First-principles data

[r²SCAN] (11-20)-oriented Al2In2NP3 surface (P3m1), thickness t = 7.7 Å: IP = 5.62 eV
[r2SCAN+rVV10] InSbS4 (P2/m), nanosheet, 1 ML: IP = 6.63 eV
[rVV10] NbSe2Br2 (C2/m), nanosheet, 1 ML: IP = 5.39 eV
[HSE03] (010)-oriented baddeleyite-type scandium oxyfluoride surface, thickness t = 7.7 Å: IP = 4.57 eV
[r2SCAN+SOC] (100)-oriented GaIn2PSb2 surface (I-4m2), thickness t = 4.4 Å: IP = 4.88 eV
[PBEsol] (001)-oriented HfIn2Cl2Br4 surface (C2/m), thickness t = 17.9 Å: IP = 6.20 eV
[HISS+SOC] ScRbCs2F6, (110) slab, roughly 13 angstroms thick, using the ordered phase's crystallographic axes, outermost fluorine atoms replaced by chlorine: IP = 7.25 eV
[WC] (110)-oriented SnTiS4 surface (Imma), thickness t = 7.5 Å: IP = 6.17 eV
[r²SCAN] NaSrAs (F-43m), (110) surface, 7.6 Å film: IP = 3.66 eV
[PBEsol] LaSbO4 (lanthanum orthoantimonate) (I41/a), (001) surface plane, thickness t = 8.7 Å: IP = 7.12 eV
[r²SCAN] (001)-oriented low-cristobalite beryllium fluoride surface, thickness t = 9.9 Å: IP = 9.83 eV
[r2SCAN+D3(BJ)-ATM] GeAs2 (germanium diarsenide) (Pbam), nanosheet, 1 ML: IP = 5.39 eV
[PBEsol] (001)-oriented MgSe2 surface (C2/m), thickness t = 9.7 Å: IP = 5.72 eV
[TM] LuCoO3 perovskite (Pnma), (100) surface, 10.8 Å film: IP = 5.16 eV
[HSE06] (11-20)-oriented TlLuS2 surface (R-3m), thickness t = 7.7 Å: IP = 5.29 eV
[LDA] TlYGeBr6, (11-20) slab, thickness ≈ 14 Å, indices referred to the ordered cell: IP = 6.74 eV
[PBEsol] CaAlSiN3 (P21), (100) surface, 9.8 Å film: IP = 3.86 eV
[PBEsol] (001)-oriented ThNa2K2O4 surface (C2/m), thickness t = 7.1 Å: IP = 2.64 eV
[HSE06] CdSiSb2, (110) slab, roughly 9 angstroms thick, using the ordered phase's crystallographic axes, outermost antimony atoms replaced by bismuth: IP = 4.70 eV
[LDA] IrSF (P3m1), nanosheet, 2 monolayers (remark: doubtful): IP = 4.81 eV
[LDA] (110)-oriented cubic magnesium germanide surface, thickness t = 11.2 Å: IP = 4.09 eV
[r²SCAN] (11-20)-oriented YNaSSe surface (R3m), thickness t = 6.0 Å: IP = 4.69 eV
[MS-PBEl] BeGeN2 (Pna21), (100) surface, 12.9 Å film: IP = 5.41 eV
[BLYP] YGaF6 (Fm-3m), (001) surface, 12.2 Å film: IP = 8.07 eV
[r²SCAN] (110)-oriented BeGeSb2 surface (I-42d), thickness t = 4.1 Å: IP = 5.10 eV
[rVV10] ZrS2I2 (P-1), nanosheet, 1 ML: IP = 6.17 eV
[PBEsol] MgPb2S3 (Immm), (001) surface, 12.2 Å film: IP = 4.60 eV
[HSE06] (110)-oriented chalcopyrite silver indium diselenide surface (I-42d), thickness t = 10.7 Å: IP = 6.26 eV
[r²SCAN] (11-20)-oriented Bi2Sb2Te3 surface (R-3m), thickness t = 8.7 Å: IP = 4.48 eV
[r2SCAN+D3(BJ)] aragonite CaCO3 (Pnma), (001) surface, 15.9 Å film: IP = 5.27 eV
[HSE06] SrB2C2 (P4/mbm), (100) surface, 8.1 Å film: IP = 4.41 eV
[MS2] (10-10)-oriented RhLiSe2 surface (P-3m1), thickness t = 6.5 Å: IP = 5.56 eV